First-principles data

Compound	Case	Theory	Remark	G(reactant complex) − G(separated reactants) at 25 °C [kJ mol⁻¹]	ΔG(separated reactants → TS1) for Si-O formation with 2 H transfers at 25 °C [kJ mol⁻¹]	Free energy ΔG of the reaction intermediate referenced to infinitely separated reactants (adduct, 25 °C) [kJ mol⁻¹]	G(TS2) − G(separated reactants) for the Si–N bond-breaking step at 25 °C [kJ mol⁻¹]	G_rel of the product complex (25 °C, reference: infinitely separated reactants) [kJ mol⁻¹]
neutral Si–N hydrolysis of Si(OH)3-NHSiH3 (Si3N4 cluster model) in water	associative mechanism, in pure water, 2 extra water molecules treated explicitly	ωB97M-V/C-PCM//B3LYP-D4	this method missed its lab check	11.0	96.1	24.2	28.5	-19.6